Computed values

| formula | symmetry | method | shear elastic modulus [GPa] | Young modulus [GPa] |
|---|---|---|---|---|
| wurtz-stannite AgCd2GaS4 | - | r2SCAN | 19 | 51 |
| AgAuO4Sc2 | P-3m1, no. 164 | r2SCAN | 41 | 112 |